First-principles data

DFT-HSE06 run on ordered Cs₁.₅Rb₀.₅CdSnTe₄ (No. 16) finished: mean distance from Cs to its 10 nearest neighbours = 3.916 Å